hexagonal Ti4C2SbTe [P-6m2]
functional: r2SCAN
mean Bader basin volume (Ti): 9.6 Å³
mean Bader basin volume (C): 14.5 Å³
mean Bader basin volume (Sb): 26.8 Å³
mean Bader basin volume (Te): 25.8 Å³

Ba3HfNb4O15 [P4bm]
functional: r2SCAN
mean Bader basin volume (Ba): 22.7 Å³
mean Bader basin volume (Hf): 9.8 Å³
mean Bader basin volume (Nb): 9.1 Å³
mean Bader basin volume (O): 14.1 Å³

Li6MnV3(PO4)6 [P1]
functional: r2SCAN+U
mean Bader basin volume (Li): 3.2 Å³
mean Bader basin volume (Mn): 9.9 Å³
mean Bader basin volume (V): 7.6 Å³
mean Bader basin volume (P): 2.8 Å³
mean Bader basin volume (O): 15.5 Å³

monoclinic Na6AtBr5 [C2/m]
functional: r2SCAN+rVV10
mean Bader basin volume (Na): 9.7 Å³
mean Bader basin volume (At): 54.2 Å³
mean Bader basin volume (Br): 43.2 Å³

trigonal Ba4Cr2NbS9 [P321]
functional: r2SCAN
mean Bader basin volume (Ba): 26.2 Å³
mean Bader basin volume (Cr): 9.6 Å³
mean Bader basin volume (Nb): 14.2 Å³
mean Bader basin volume (S): 27.8 Å³

trigonal Ag5Pb2O6 [P-31m]
functional: r2SCAN
mean Bader basin volume (Ag): 18.7 Å³
mean Bader basin volume (Pb): 15.0 Å³
mean Bader basin volume (O): 12.5 Å³

Pt2Ag3Au4 [C2/m]
functional: r2SCAN
mean Bader basin volume (Pt): 17.8 Å³
mean Bader basin volume (Ag): 14.9 Å³
mean Bader basin volume (Au): 17.8 Å³

ReSeS [P-1]
functional: r2SCAN+rVV10
mean Bader basin volume (Re): 13.5 Å³
mean Bader basin volume (Se): 24.1 Å³
mean Bader basin volume (S): 21.5 Å³